With PET-OMat-S+D3(BJ) (machine-learned potential), we obtain for a neutral Be interstitial in BeCu2I4 (space group I-42m) (35-atom cell, from the pure elements) a formation energy of 2.00 eV.